Simulation summary

antipolar Pbca phase of Hf₀.₅Zr₀.₅O₂ with Ba substituted on 3.12% of the cation sites and 1.56% of the O sites vacant for charge compensation, clamped to the polar phase's (001) plane at -1% biaxial strain, in its own lowest orientation, one quasi-random Zr16Hf15BaO63 cell by r²SCAN+rVV10 (remark: not checked against measurements) → energy relative to the polar orthorhombic Pca2_1 film -22.0 meV per formula unit
heterobilayer of ZrSSe over GaSe, AbbA CbA stacked, with the ZrSSe layer's Se, Zr and S planes in that order going up, sites lettered from the bottom, anions in capitals, strained to a common lattice by optB86b-vdW (remark: not checked against measurements) → valence-band maximum (VBM) vs. vacuum above the slab -5.876 eV, CB edge position vs. top vacuum level -5.286 eV
the gas-phase dissociative electron attachment e⁻ + TiCl4(AsH3) → TiCl3(AsH3)⁻ + Cl by CCSD(T)//ωB97X-D3(BJ) (remark: not checked against measurements; a large triples correction) → thermochemical threshold at 0 K 1.64 eV
molybdenum (Im3̄m), substitutional Cu-S pair (both on Mo sites), 108-site supercell, 3.06 Å apart, on lattice sites 3.15 Å apart, sharing 4 host neighbours by r2SCAN (remark: this method missed its lab check on indium's pairs in Cu and Ag) → Eb (positive if bound) 0.275 eV
N₂O(ads) → NO(ads) + N(ads) on Me-amd-precovered (2.5 nm⁻²) Rh(111), 1.57 nm² cell, Me-amd: N,N'-dimethylacetamidinate by harmonic transition-state theory on optB88-vdW//rev-vdW-DF2 (remark: the same calculation in rev-vdW-DF2 missed its lab check on clean surfaces' barriers) → log10(k1/s⁻¹), forward step, T = 200 °C 9.5, log10(k1/s⁻¹), forward step, T = 300 °C 10.0, log10(k1/s⁻¹), forward step, T = 400 °C 10.4, log10 kb (s⁻¹ per site, unit coverages) at 300 °C -4.6, log10(reaction probability per collision from the gas) at 300 °C, site blocking by the layer ignored 0.0
Mo(110)–amorphous Al₂O₃–Mo(110) junction with O added at an areal density of 6.2 nm⁻², O vacancy (1.2 Å outside the electrode's outer plane; nearest its centre are Mo at 1.8 Å, Mo at 2.0 Å and Al at 2.2 Å) in a stack by PBEsol on r²SCAN geometries (remark: atoms' shifts narrowly missed their lab check; one small model of the interface; the stack has a lower, rebuilt form) → defect-induced initial-state Mo 3d CLS of a single atom at 1.8 Å from the centre of the defect -0.15 eV, defect-induced initial-state Mo 3d CLS of a single atom at 2.0 Å from the centre of the defect -0.17 eV, defect-induced initial-state Al 2p CLS of a single atom at 2.2 Å from the centre of the defect -0.03 eV, defect-induced initial-state O 1s CLS of a single atom at 2.4 Å from the centre of the defect 0.31 eV, defect-induced initial-state Mo 3d CLS of a single atom at 2.5 Å from the centre of the defect -0.34 eV, defect-induced initial-state O 1s CLS of a single atom at 2.7 Å from the centre of the defect 0.07 eV
amorphous gallium zinc oxide with an atomic Ga:Zn ratio of 1:5, 11 O atoms (those within 4 Å of the defect) at an O vacancy (charge 0; the missing O was bonded to 1 Ga and 3 Zn; nearest metals Zn at 1.6 Å, Ga at 1.6 Å, Zn at 2.4 Å, Zn at 2.4 Å and Ga at 3.2 Å) by r2SCAN (remark: not checked against measurements; a learned potential made the glass) → mean O 1s binding energy shift in the initial-state approximation, relative to the same atoms without the defect -0.10 eV
baddeleyite-type hafnium oxide, hydrogen interstitial next to barium on the hafnium site, net spin 1 μB at charge -2 and 0 μB at charge -3 by DD-r²SCAN + one-dimensional multiphonon theory with HSE06 coupling (remark: one charge is never the lowest (negative U); the host also self-traps holes; from an extrapolated curve; other routes probably dominate; such values missed their lab check badly, and real capture can be far faster) → σp(T = 300 K) for direct multiphonon capture of a hole at a defect of charge -3 1.8e-18 cm²
molybdenum monocarbide (P6̄m2), tantalum on the molybdenum site by r2SCAN → QTAIM atomic charge q(Ta) 1.82 e, Ta magnetic moment 0 Bohr magnetons, relaxation volume 2.1 Å³, nearest Ta–C separation 2.22 Å, nearest Ta–Mo separation 2.82 Å
added oxygen atom in amorphous Ni₆₀Nb₄₀, mean over cells, without zero-point energy by PBEsol on rescaled r²SCAN geometries (remark: not checked against measurements; a most stable site has a host atom moved to another place, and a lower one may have been missed; a learned potential made the glass) → dissolution energy per atom from gaseous triplet O₂ at the most stable site -3.56 eV
hydroxyl-covered α-Al₂O₃(0001) surface bearing 15.3 bridging OH groups nm⁻², reaction O-H* + Ga2Cl6 → O-Ga2Cl5* + HCl (first ligand exchange), 1.37 nm² cell by rev-vdW-DF2//r²SCAN+rVV10 (remark: r2SCAN+rVV10 missed its lab check on barriers; a barrierless path may exist; a higher saddle may lie on the way; other bonds change too) → reverse activation barrier measured from the adsorbed final state 0.54 eV
chd adsorbed on Ru(0001) precovered with 1.3 dmbd per nm², 1.59 nm² cell, chd: 1,3-cyclohexadiene, dmbd: 2,3-dimethylbutadiene by rev-vdW-DF2 (remark: this method missed its lab check on clean surfaces; the clean surface's cell may differ in width) → coverage-induced change in adsorption energy from the clean surface (positive if weaker) 0.34 eV
amorphous mixed oxide of indium, gallium and zinc in the atomic proportions 3:2:1, O atom (bonded to 2 Ga and 1 Zn; 2.86 Å from the defect) at interstitial H (charge -1; as H on metal; nearest metals Zn at 1.7 Å, In at 1.8 Å, In at 2.6 Å, In at 3.3 Å and Ga at 3.7 Å) by r2SCAN (remark: not checked against measurements; a learned potential made the glass; usually not the lowest form at this charge; without the cell's charged background, about 0.2 eV higher per unit of positive charge; with the core hole its sign may differ) → initial-state O 1s core-level binding energy shift relative to the O average in the defect-free film -0.01 eV, initial-state contribution to the O 1s binding energy shift, referenced to the same atom with no defect present 0.02 eV
adsorbed W monomer on a pseudomorphic Ru double layer on Cu(111) by PBEsol (remark: the adatom is partly embedded, or the surface buckles under it; probably depends on the cell's size; the added element's arrangement is assumed) → d(ad–Ru), shortest, most stable site 2.42 Å, height above the topmost atom of the clean surface at the most stable adsorption site 1.81 Å, QTAIM (Bader) charge at the minimum-energy site 0.52 e, adatom spin moment magnitude (Hirshfeld) at the preferred adsorption site 0.00 Bohr magnetons
Ca,Ta-codoped polar orthorhombic Hf₀.₅Zr₀.₅O₂ (Pca2₁) with 3.12% Ca and 6.25% Ta on the cation sites, stress-free, one quasi-random Zr15Hf14Ta2CaO64 cell, single domain, axis 1 the long one and 3 along the polarization as counted from fluorite by r2SCAN (remark: not checked against measurements) → e33 piezoelectric coefficient -1.33 C m⁻², e31 piezoelectric coefficient -1.97 C m⁻², e32 piezoelectric coefficient -1.65 C m⁻², e15 piezoelectric coefficient -0.28 C m⁻², e24 piezoelectric coefficient 0.73 C m⁻²
first TS for cleaving the Si-C bond of an organosilicate low-k cluster, Si(OH)₃-CH₃, by aqueous OH⁻, 1 further explicit water, etchant at 1 mol/L, associative path; at this point: Si-O forms and H transfer by B3LYP-D4/C-PCM → internuclear distance of the scissile Si–C bond to the leaving group 1.866 Å, imaginary frequency (absolute value) 202 cm-1, silicon–oxygen separation along the forming bond 2.326 Å, ∠(incoming group···central atom–leaving group) 84 deg
titanium nitride (Fm3̄m), cleavage along the (111) plane by r2SCAN (remark: this method missed its lab check; r2SCAN probably overstates the clean faces' magnetism; leaves out plastic flow and lattice trapping) → minimum Griffith mode-I fracture toughness over crack-front directions 1.70 MPa m^0.5, Griffith fracture toughness K_Ic (max. over crack front orientations) 1.71 MPa m^0.5
InP (F-43m), Ni on In's site at the In core of the 30° Shockley partial, Burgers vector 1/6⟨112⟩, line along ⟨110⟩, glide plane (111), core structure: glide set, with its core atoms paired along the line, one defect per 16.7 Å of line by r2SCAN (remark: this method missed its lab check in Si) → E_bind to the dislocation, positive when bound, EF at 65% of Eg from the valence band maximum, q_core = 0 and q_bulk = -1 0.76 eV, binding energy to the dislocation in charge state 0 (positive = attractive) 1.03 eV
unmodified rhenium (0001), ordered monolayer of the thiol C12H26S (R-SH → RS* + ½ H2, R = dodecyl), 3.81 molecules per nm², 1 per cell by rev-vdW-DF2 (remark: not checked against measurements) → grafting energy per molecule from the vapour onto the ungrafted surface (favourable when negative) -3.10 eV, energy change per unit area on reaction of the gas with the uncoated surface (negative if energy is released) -11.8 eV/nm², bare-surface work function Φ0 5.28 eV
Si₀.₅Ge₀.₅(100) dimer row with OH on Si and H on Ge in every dimer, alternating side to side, band of the antisymmetric C-H stretch of CH3 bonded to N (the higher in wavenumber of 2 such; 3 modes per cell) at the reacting site after the step O-H* + Hf(NMe2)4 → O-Hf(NMe2)3* + HNMe2, 1.2 nm² cell by PBEsol (remark: not checked against measurements; one random arrangement of the alloy; the product may have lower forms) → infrared intensity per cell for polarization perpendicular to the surface 3.7 km/mol
SiH₃Cl* → SiH₃* + Cl* on CoSi₂(111), Si-terminated, 1.3 iPr-amd nm⁻² precoverage, 1.49 nm² cell, iPr-amd: N,N'-diisopropylacetamidinate by rev-vdW-DF2 → stretched Si-Cl bond length in the TS geometry (bond breaking) 2.36 Å, absolute value of the transition-state imaginary frequency, frozen slab 27 cm-1, net charge on the adsorbate at the saddle point (Bader partitioning) -0.47 e, zero-point energy correction to the forward activation energy -0.05 eV
amorphous SiO₂ surface with OSiMe3 and OH coverages of 2.1 and 2.1 nm⁻², respectively, etch step (*O)3Si(OSi(CH3)3) + HF(g) + NH3(g) → (*O)2SiF(OSi(CH3)3) + *OH + NH3(g) (HF breaking the Si-O back bond, with NH3 as the proton's relay), at the Si that starts bonded to O at 1.59, O at 1.61, O at 1.65 and O at 1.65 Å, whose 1.61 Å bond breaks, 1.45 nm² cell by r²SCAN+rVV10 (remark: this method missed its lab check on barriers; one patch of a glass that a learned potential made; one site of one small amorphous model) → activation energy from the adsorbed state 0.86 eV, ΔE‡ measured from the separated reactants -0.69 eV, E(TS) − E(adsorbed products) 0.22 eV
the gas-phase protolysis MoI4 + CH3OH → Mo(CH3O)I3 + HI by CCSD(T)//ωB97X-D3(BJ) (remark: the same calculation in ωB97M-V missed its lab check on transition metals' reaction enthalpies) → H(products) − H(reactants) at 298 K 29.3 kJ mol⁻¹
rock-salt MgO with 2 Zr in place of Mg and 4 Li in place of Mg in a 16 f.u. cell, lowest arrangement found, stress-free, space group C2/m, pseudocubic axes a ≤ b ≤ c by PBEsol on r²SCAN+rVV10 geometries (remark: not checked against measurements) → a-axis Born effective charge averaged over the Zr atoms 4.66 e, average Zr Born charge Z* parallel to b 4.49 e, Born effective charge along c averaged over all Zr ions 4.49 e, a-axis Born effective charge averaged over the O atoms -2.12 e, average O Born charge Z* parallel to b -2.10 e, Born effective charge along c averaged over all O ions -2.10 e
the aqueous cleavage of the Ge-H bond of GeH3-H by HF with H3O⁺, 3 further explicit waters, etchant at 1 mol/L, its parts already together, direct path with no adduct by LC-ωPBE-D3(BJ)/SMD//B3LYP-D4 (remark: this method missed its lab check; ωB97M-V's barriers for Ge and SiGe are far above those from measured etch rates) → ΔG‡(25 °C, largest rise from reactants or any earlier minimum) 137.6 kJ mol⁻¹, lg(k/s⁻¹) per bond from Eyring theory at 25 °C and c(preassociated etchant) = 1 mol/L -11.3
amorphous mixed oxide of indium, gallium and zinc in the atomic proportions 2:3:1, Zn atom (bonded to 5 O; to 4 O without the defect; 3.53 Å from the defect) at interstitial H (charge +1; as a hydroxyl; nearest metals Ga at 2.4 Å, Ga at 2.5 Å, Ga at 2.6 Å, In at 2.8 Å and Zn at 2.8 Å) by r2SCAN (remark: such values missed their lab check; a learned potential made the glass) → ⁶⁷Zn C_Q 10.6 MHz, asymmetry parameter η of the electric field gradient tensor 0.13
reaction Ni(tmeda)Cl* + AlH(CH3)2Cl* → NiH(tmeda)Cl* + Al(CH3)2Cl* on Al-terminated Ni2Al3(10-11), tmeda: tetramethylethylenediamine by r²SCAN+rVV10//rev-vdW-DF2 (remark: this method puts whole depositions too far uphill) → ΔEr (each adsorbed species calculated separately) -0.10 eV
h-BN (P63/mmc), Mg on B's site, at the measured lattice, charge +1, spin 1, about C3v symmetry, nucleus: N with 3 B at 1.44 to 1.45 Å, 2.42 Å from the atom with the most spin, mean of 6 alike by r²SCAN on HSE06 geometries → e²Qq/h (¹⁴N) 0.22 MHz, N↑ − N↓ in the atom's Voronoi cell 0.042 electrons
amorphous gallium zinc oxide with an atomic Ga:Zn ratio of 5:1, Ga atom (bonded to 4 O; 3.19 Å from the defect) at an O vacancy (charge 0; the missing O was bonded to 3 Ga; nearest metals Ga at 1.6 Å, Ga at 1.7 Å, Ga at 2.3 Å, Ga at 3.2 Å and Ga at 3.3 Å) by LAK on r²SCAN geometries (remark: such values missed their lab check; a learned potential made the glass; includes a lasting rearrangement of the glass) → C_Q(⁷¹Ga) -12.1 MHz
layered hexagonal phase of AlN containing strontium at 4.17% and hafnium at 4.17% of the cation sites, constrained to stay flat, stress-free, one quasi-random Al44Sr2Hf2N48 cell by PBEsol (remark: not checked against measurements) → relative energy with respect to the wurtzite phase 196.4 meV per formula unit
(2×1)-reconstructed Si(001) slab with the remaining surface sites capped by H atoms, reaction Ga(CH3)2* + H* → GaCH3* + CH4(g) (elimination from an adsorbed fragment; the group's CH3 leaves with the other site's H, and its Ga atom bonds to that site) at neighbouring atoms of two dimers in one row (Si-Ga(CH3)2 and Si-H), 2.36 nm² cell by r²SCAN+rVV10 (remark: its k-points omit Γ, so the gap may be too wide) → vacuum-referenced LUMO level of the slab after the step and desorption of any gaseous product -3.34 eV
bare wurtzite ZnO(10-10), F atom (in FN; bonded to N) of reacted NF3 (split into FN (on O) and 2 × F (on Zn)), coverage 0.75 per nm² by r²SCAN+rVV10 (remark: other products may be lower) → length of the F–N bond 1.43 Å, height h above the top non-H atom of the adsorbate-free slab 2.1 Å